Calculated properties

1. HfTi₂ [#191]: r2SCAN R(450 nm) 55 %, R(550 nm) 58 %, R(633 nm) 60 %, R(650 nm) 60 %
2. MgZr₄S₈ [#12]: r2SCAN bulk resistivity times mean free path along the axis where the product is largest 359 ×10⁻¹⁶ Ω m²
3. EuMgAg5 [I-4m2]: r2SCAN ΔH_f -0.21 eV per atom
4. NaMnI₄ [#12]: r²SCAN+U+rVV10 calculated VBM–CBM gap 0.00 eV
5. BiScV₂O₈ [#164]: r²SCAN shifted to the HSE06 gap refractive index extrapolated to infinite wavelength 2.10, high-frequency dielectric constant 4.43, optical constant n at 589 nm 2.18, optical anisotropy Δn in the long-wavelength limit 0.096, birefringence value (Δn) at λ = 589 nm 0.084, constringence 21
6. Pd₁₄SnTe [#123]: r2SCAN ΔH_f -0.18 eV per atom
7. Tl2HfI2Br4 [C2/m]: r²SCAN+rVV10 Tl-site V_zz 3.29 ×10²¹ V/m², electric field gradient asymmetry η at the thallium nucleus 0.81, Hf-site V_zz 11.8 ×10²¹ V/m², electric field gradient asymmetry η at the hafnium nucleus 0.14, Hf NQCC (absolute value) 964 MHz, Hf NQR frequency ν_NQR (highest line) 206 MHz
8. TlHoS₂ [#166]: r²SCAN+rVV10 in-plane electron effective mass m*_ab 1.2 m_e, m_e* along c 0.70 m_e
9. Ag₂AsPS₄ [#1]: r²SCAN+rVV10 modulus of rigidity (G) 10.6 GPa, E 27.8 GPa, Poisson coefficient 0.31, crystallographic density D_x 4.10 g/cm3, bulk modulus (K) 20.1 GPa, universal anisotropy index A^U 6.6
10. YbMnF5 [C2/c]: r²SCAN+U total magnetic moment per atom 0.57 μB per atom
11. Ag₃TiF₉ [#9]: r2SCAN ⟨q_Bader⟩(Ag) 1.15 e, ⟨q_Bader⟩(Ti) 2.54 e, ⟨q_Bader⟩(F) -0.67 e
12. SrAu2Ga [Pnma]: r2SCAN ΔH_f -0.67 eV per atom